First-principles data

Within hybrid DFT (HSE06), a (010)-oriented La<sub>3</sub>PSe<sub>2</sub> surface (space group C2/m) (12.7 Å film) is found to have a theoretical E<sub>gap</sub> of 0.00 eV. A neutral O interstitial (O<sub>i</sub>) in Ta<sub>2</sub>Fe<sub>3</sub>Co (space group R-3m) (24-atom cell) was studied in BEEF-vdW, where its near-Fermi-level density of states (DOS, window half-width ≈ 0.4 eV) equals 1.202 states/eV per atom, its spin polarization around the Fermi energy equals -19.58 %, its net magnetic moment of the simulation cell (spin only) equals 18.55 μB and its largest on-site spin moment equals 1.775 μB. a (010)-oriented Nb<sub>2</sub>NiAs surface (space group P2<sub>1</sub>/m) (3.6 Å film) was studied in DFT-PBEsol, where its E<sub>vac</sub> − E<sub>F</sub> equals 4.21 eV. Within DFT (LDA), a S atom occupying a N lattice site (S<sub>N</sub>) (site 2 of 2) in wurtzite-derived ZnSiN<sub>2</sub> (1 in 16) (remark: doubtful: it includes the strain energy of another functional's geometry) is found to have a substitution energy E<sub>sub</sub> of 4.11 eV. Within DFT (r2SCAN), a neutral Se-on-Ag antisite (next to 3 Ag, 3 Se and 1 Te) in SrAg2SeTe (space group P3m1) (30-atom cell) (remark: doubtful) is found to have a net magnetic moment of the simulation cell (spin only) of 0.155 μB and a largest on-site spin moment of 0.028 μB. A (001)-oriented film of Co<sub>2</sub>Pt (about 11 Å thick, with Rh for the outermost Co) was studied in DFT-PBEsol, where its largest on-site spin moment equals 1.858 μB. Co<sub>3</sub>Si (space group Pmmn) was studied in DFT (r2SCAN), where its ΔE<sub>f</sub> equals -0.18 eV/atom. Within hybrid DFT (HSE06), the (110) surface of Mg2CuAl (space group P4mm) (6.4 Å film) (remark: doubtful: it includes the strain energy of another functional's geometry) is found to have a surface energy of 0.87 J m-2. Ir substituting for Co in ScHfRuCo (space group F-43m) (1 in 8) was studied in LDA (VWN), where its near-Fermi-level density of states (DOS, window half-width ≈ 0.4 eV) equals 0.493 states/eV per atom and its largest on-site spin moment equals 0.000 μB. Within rev-vdW-DF2, a 2D sheet of ordered GaSe<sub>0.5</sub>S<sub>0.5</sub> (space group R3m) (2 layers) (remark: doubtful) is found to have a conduction band minimum below the vacuum level of 4.05 eV. Within hybrid DFT (HSE06), a (010)-oriented AgMnO<sub>4</sub> surface (space group P2<sub>1</sub>/c) (12.5 Å film) is found to have an ionization potential of 7.38 eV. Within r2SCAN+rVV10, Mn<sub>2</sub>IrAl (space group F-43m) is found to have a near-Fermi-level density of states (DOS, window half-width ≈ 0.4 eV) of 0.330 states/eV per atom and a largest on-site spin moment of 4.002 μB. a (110)-oriented Sc<sub>6</sub>Se<sub>5</sub> surface (space group C2/m) (10.8 Å film) was studied in DFT-PBEsol, where its near-Fermi-level density of states (DOS, window half-width ≈ 0.2 eV) equals 0.827 states/eV per atom. A neutral Se-on-Zn antisite (Se<sub>Zn</sub>) (site 1 of 5) in Cd<sub>2</sub>Zn<sub>5</sub>S<sub>6</sub>Se (space group R3m) (42-atom cell) was studied in SCAN0, where its theoretical largest energy gap near the Fermi level equals 2.783 eV and its theoretical occupied-unoccupied gap equals 2.783 eV. Within r2SCAN+D3(BJ)-ATM, a neutral Y vacancy (V<sub>Y</sub>) (site 1 of 2) in Y<sub>3</sub>Sc<sub>2</sub>In<sub>3</sub>N<sub>8</sub> (space group C2/m) (32-atom cell) (remark: doubtful: the moment doesn't fit the electron count, so bands are partly filled on this k-mesh) is found to have a theoretical largest energy gap near the Fermi level of 1.696 eV and a theoretical occupied-unoccupied gap of 0.000 eV. HfSc<sub>2</sub>Pt<sub>2</sub>Ag<sub>3</sub> (space group Amm2) was studied in rev-vdW-DF2 (remark: doubtful: it includes the strain energy of another functional's geometry), where its alloy formation enthalpy from the P-62m parent compounds Sc<sub>3</sub>Pt<sub>2</sub>Ag<sub>3</sub> and Hf<sub>3</sub>Pt<sub>2</sub>Ag<sub>3</sub> equals -3.926 meV per atom. Within hybrid DFT (HSE06), Nb<sub>5</sub>Pd<sub>4</sub>As<sub>4</sub> (space group I4/m) is found to have a near-Fermi-level density of states (DOS, window half-width ≈ 0.4 eV) of 0.340 states/eV per atom. Within PET-MAD-S 1.6 (machine-learned potential), P substituting for Si (site 2 of 5) in Ge6Si5C (space group Pm) (1 in 10) is found to have a substitution energy E<sub>sub</sub> of 0.02 eV. A neutral Zr-on-Sn antisite in Zr6RuSn2 (space group P-62m) (27-atom cell, from the pure elements) was studied in SOGGA (remark: doubtful: it includes the strain energy of another functional's geometry), where its energy of formation equals 1.94 eV. A neutral Mo vacancy (site 1 of 3) in WMo3S2Te6 (space group Pm) (24-atom cell) was studied in rVV10, where its near-Fermi-level density of states (DOS, window half-width ≈ 0.4 eV) equals 0.467 states/eV per atom. Within DFT-PBEsol, a (010)-oriented InSb<sub>3</sub>Se<sub>6</sub> surface (space group P2<sub>1</sub>/m) (4.1 Å film) is found to have a conduction band minimum below the vacuum level of 3.89 eV. The neutral Ba self-interstitial (Ba<sub>i</sub>) in BaOsTeO<sub>6</sub> (space group P312) (27-atom cell, from the pure elements) was studied in hybrid DFT (HSE06) (remark: doubtful: it includes the strain energy of another functional's geometry), where its energy of formation equals -1.42 eV. Within DFT-PBEsol, a Si atom occupying an Al lattice site (Si<sub>Al</sub>) (site 4 of 4) in Ta<sub>2</sub>NbAl<sub>9</sub> (space group I4/mmm) (1 in 36) is found to have a near-Fermi-level density of states (DOS, window half-width ≈ 0.4 eV) of 0.196 states/eV per atom. Within HSE12s, the (010) surface of AuZn5 (space group P21/m) (16.0 Å film) is found to have an E<sub>vac</sub> − E<sub>F</sub> of 4.02 eV.